Computed values

| crystal | space group | theory | mean atomic volume [Å^3/atom] |
|---|---|---|---|
| MgHf2C | R3m | MACE-MPA-0 (machine-learned potential) | 17.9 |
| SrCuIn2Ge | I4mm | PET-MAD-S 1.6 (machine-learned potential) | 22.9 |
| ScNb2Ru3 | P4/mmm | r2SCAN | 15.9 |
| Rb2ZnGeSe4 | I-42m | LDA | 26.1 |